Simulation summary

| crystal | system | theory | remark | d(Al–C), shortest bond of the Al atom [Å] | Q_Bader(Al) [e] |
|---|---|---|---|---|---|
| aluminum on tantalum's site in a stack of monoclinic HfO2(001) sandwiched between TaC(001) electrodes | at interface 1, in the electrode monolayer next to the oxide, with 5 C–defect and 1 O–defect bonds, 7.5×10¹³ cm⁻² | r2SCAN | one site in one model; includes another atom's leaving its site | 2.02 | 2.37 |